- A-type Lu2O3 (P-3m1), (0001) surface, 5.8 Å film: PBE+D3(BJ) ionization potential 6.44 eV
- WSSe (P-3m1), sheet, 4 layers: RPBE ionization potential 5.10 eV
- In2GaAsSb2 (Imm2), (010) slab, 20.2 Å film: DFT (PBEsol) (remark: doubtful: the k-points may have missed a band edge, or a crossing of bands) ionization potential 4.56 eV
- tin germanide SnGe (P21/m), (010) slab, 4.4 Å film, hydrogen-capped: DFT-LDA ionization potential 4.99 eV
- Rb3Bi intermetallic (P63/mmc), (0001) slab, 17.4 Å film: revPBE+D3(BJ) ionization potential 2.04 eV
- hafnium platinum selenide HfPt2Se6 (C2/m), nanosheet, 1 layer: DFT (PBE) ionization potential 5.25 eV
- barium zinc arsenide BaZn2As2, thin film exposing the (101) face, about 12 Å thick (on the ordered crystal's own axes): DFT (PBEsol) ionization potential 4.42 eV
- Ge2SiC (P3m1), (11-20) slab, 7.0 Å film: DFT (PBE) ionization potential 4.63 eV
- ScZnAlO4 (R3m), (11-20) surface, 8.0 Å film: DFT (PBEsol) ionization potential 5.89 eV
- hafnium zirconium sulfide HfZrS4 (C2/m), nanosheet, 1 layer: rev-vdW-DF2 ionization potential 6.67 eV
- xenotime YPO4 (I41/amd), (110) slab, 9.7 Å film: r²SCAN+rVV10 ionization potential 7.66 eV
- cadmium mercury sulfide CdHgS2, thin film exposing the (11-20) face, about 8 Å thick: rSCAN ionization potential 6.21 eV
- monoclinic GaAlO3, (100) slab, 5.9 Å film: DFT (PBE) ionization potential 6.83 eV
- beta-Ga2O3 (C2/m), (100) surface, 17.7 Å film: HSE06@PBE ionization potential 8.32 eV
- w-BN, (11-20) slab, 10.2 Å film: r2SCAN meta-GGA ionization potential 6.95 eV
- 2H-LiNbS2, (11-20) slab, 6.7 Å film: HSE06@PBE ionization potential 4.08 eV
- PbSn4Se5 (I4/mmm), (100) surface, 8.6 Å film: DFT (PBE) ionization potential 4.58 eV
- Ge3H, nanosheet, with Cl for the outermost H: MS2 ionization potential 6.15 eV
- GeSe, nanosheet: DFT (PBE) ionization potential 4.52 eV
- rubidium fluoride RbF (Fm-3m), (001) slab, 13.7 Å film: DFT-LDA ionization potential 6.08 eV
- CsSbF6 (R-3), (11-20) slab, 12.2 Å film: revPBE+D3 ionization potential 8.97 eV
- SnGeSeTe (Pm), nanosheet, 2 layers: r²SCAN+rVV10 (remark: doubtful) ionization potential 5.05 eV
- PbSiC2 (R3m), (11-20) surface, 6.8 Å film: DFT (PBEsol) ionization potential 3.83 eV
- indium gallium aluminum phosphide InGa2Al2P5 (R3m), (11-20) slab, 3.9 Å film: DFT (PBEsol) ionization potential 5.74 eV